Computed values

Within PBEsol, ZrTl2Br6 (C2/m) is found to have an E_f of -1.31 eV/atom. Within BEEF-vdW, Ga3CuBa2Ge4 (P-4m2) (remark: doubtful: it includes the strain energy of another functional's geometry) is found to have an E_f of -0.33 eV/atom. Within LDA, Ir6MoV (P-6m2) (remark: doubtful: it includes the strain energy of another functional's geometry) is found to have an E_f of -0.43 eV/atom. SnAs4S7 (Cm) was studied in PBEsol, where its E_f equals -0.14 eV/atom. AgPbAsS3 (P21/c) was studied in SG4, where its E_f equals -0.22 eV/atom. Within optB88-vdW, AlFe2MnNb2 (Cmcm) (remark: doubtful: it includes the strain energy of another functional's geometry) is found to have an E_f of -0.25 eV/atom. Within vdW-DF-cx, Ga4B2As3Sb3 (P3m1) (remark: doubtful: it includes the strain energy of another functional's geometry) is found to have an E_f of 0.17 eV/atom. NiTi2 (Cmcm) was studied in PBEsol, where its E_f equals -0.30 eV/atom. Experimentally, NiTi2 (Fd-3m) has a formation enthalpy of -83.68 kJ/mol (298 K). Within HSE06, Sn3CaGeO9 (C2) is found to have an E_f of -1.77 eV/atom. Al2Ag4La (I4/mmm) was studied in HSE06 (remark: doubtful: it includes the strain energy of another functional's geometry), where its E_f equals -0.27 eV/atom. Hf2O (Pnnm) was studied in SevenNet-l3i5 (machine-learned potential), where its E_f equals -1.71 eV/atom. CuLaO3 (Pbcm) was studied in WC (remark: doubtful: it includes the strain energy of another functional's geometry), where its E_f equals -2.10 eV/atom. Within r²SCAN, Ta2NbCoWMo4 (Cm) (remark: doubtful: it includes the strain energy of another functional's geometry) is found to have an E_f of -0.05 eV/atom. NaTiAlTaO6 (R3) was studied in SevenNet-0 (machine-learned potential), where its E_f equals -2.72 eV/atom. Within r2SCAN+SOC, Mg3S2Se (Immm) (remark: doubtful: it includes the strain energy of another functional's geometry) is found to have an E_f of -1.61 eV/atom. Within TM, Sn6AuNi (R-3) (remark: doubtful: it includes the strain energy of another functional's geometry) is found to have an E_f of -0.13 eV/atom. Ti2Hf2N3 (C2/m) was studied in HSE06 (remark: doubtful: it includes the strain energy of another functional's geometry), where its E_f equals -1.66 eV/atom. FeRuLa2Si4 (Amm2) was studied in HSE06 (remark: doubtful: it includes the strain energy of another functional's geometry), where its E_f equals -0.65 eV/atom. Within AM05, Zr2InAl (Pmmm) is found to have an E_f of -0.40 eV/atom. FeNaCs2H6 (P-3m1) was studied in HSE06 (remark: doubtful: it includes the strain energy of another functional's geometry), where its E_f equals -0.08 eV/atom. Within r²SCAN, Cd4SeSTe2 (I-4) is found to have an E_f of -0.65 eV/atom. AlZn5Y6 (Cmmm) was studied in HSE06 (remark: doubtful: it includes the strain energy of another functional's geometry), where its E_f equals -0.42 eV/atom. V2TaHfGe2 (Cmcm) was studied in PBEsol, where its E_f equals -0.55 eV/atom. LuCa2SbO6 (R-3) was studied in optPBE-vdW (remark: doubtful: it includes the strain energy of another functional's geometry), where its E_f equals -2.90 eV/atom. Within PET-MAD-S 1.6 (machine-learned potential), Cu2Pt (P-3m1) is found to have an E_f of -0.10 eV/atom. SrCaCu4Al6 (P6/mmm) was studied in vdW-DF3-opt1 (remark: doubtful: it includes the strain energy of another functional's geometry), where its E_f equals -0.34 eV/atom. Ca4Ir2PdPtN4 (Fmmm) was studied in PET-OMat-S (machine-learned potential), where its E_f equals -0.67 eV/atom. Within r²SCAN, Cu2PdCo5O2 (I4/mmm) is found to have an E_f of -0.06 eV/atom. Ag2KPSe4 (I-42m) was studied in PBEsol, where its E_f equals -0.35 eV/atom. Within PET-OMat-S+D3(BJ) (machine-learned potential), AlCsH2 (Cmcm) is found to have an E_f of -0.22 eV/atom. Within r²SCAN, AuRhSr4 (P4/mmm) is found to have an E_f of -0.38 eV/atom. SnNi2Ti2 (P42/mnm) was studied in LDA (remark: doubtful: it includes the strain energy of another functional's geometry), where its E_f equals -0.50 eV/atom.